First-principles data

HLE17 gives the (010) surface of BaAgSbSe3 (P21/m) (6.3 Å film) an electron affinity χ of 4.6 eV. r²SCAN gives the (001) triclinic KHSe3 surface (#2) (film 12.6 angstroms in thickness) an electron affinity χ of 3.8 eV. LDA gives a sheet of H3OBr (R3m) (2 layers) (remark: doubtful) an electron affinity χ of 3.3 eV. HSE12 gives the (100) tetragonal Fr2NbSeBr5 surface (#107) (film 15.1 angstroms in thickness) an electron affinity χ of 4.2 eV.